First-principles data

compound & symmetry & method & result \\
\hline
tetragonal Y$_8$Ge$_5$P & I$\bar{4}$ & r²SCAN & Drude plasma frequency 1.52 eV; Fermi velocity v$_F$ (rms) 1.61 ×10⁵ m/s; ρ$_0$ × λ 37.7 ×10⁻¹⁶ Ω m²; minimum plasma frequency 1.43 eV; maximum Drude plasma frequency 1.56 eV; ρ$_{0λ}$ along the best axis 36.2 ×10⁻¹⁶ Ω m² \\
La6PdAu & I4/mmm & r²SCAN & unscreened Drude plasma energy 3.27 eV; minimum unscreened plasma energy over polarizations 2.94 eV; first (lowest) plasmon energy 10.27 eV; plasmonic FOM (−Re ε/Im ε) at 633 nm 0.78; fraction of incident sunlight absorbed by an opaque specimen 31 %; T$_{vis}$ of a 10 nm film 23 % \\